First-principles data

r2SCAN predicts that La3Rh4Ge2 (space group C2/m) has a mean atoms-in-molecules (AIM) basin volume for La of 22.1 Å³, a mean atoms-in-molecules (AIM) basin volume for Rh of 22.9 Å³ and a mean atoms-in-molecules (AIM) basin volume for Ge of 18.6 Å³.